Computed values

| crystal | space group | case | theory | remark | result |
|---|---|---|---|---|---|
| MgBeSe2 | No. 8 | - | r2SCAN meta-GGA | - | mean vibrational wavenumber of the Mg sublattice 261 cm⁻¹; mean vibrational wavenumber of the Be sublattice 427 cm⁻¹; mean vibrational wavenumber of the Se sublattice 150 cm⁻¹ |
| Cu2HgSiTe3Se | No. 8 | - | HSE06+SOC | - | σ/τ (no doping, third principal direction, T = 300 K) 6.5e-06 ×10¹⁸ per Ω m s; σ/τ (no doping, third principal direction, T = 600 K) 0.0061 ×10¹⁸ per Ω m s; σ/τ (no doping, third principal direction, T = 900 K) 0.084 ×10¹⁸ per Ω m s |
| InSnF5 | No. 71 | - | r2SCAN meta-GGA | has imaginary modes; without LO-TO splitting | highest-frequency Γ mode without LO–TO splitting 533 cm⁻¹ |
| Mn3B7O13F boracite | - | absolute temperature 600 K | r²SCAN+U | - | frequency below which phonons contribute 50% of κ_L in 100 nm grains 85 cm⁻¹; frequency below which phonons contribute 90% of κ_L in 100 nm grains 471 cm⁻¹ |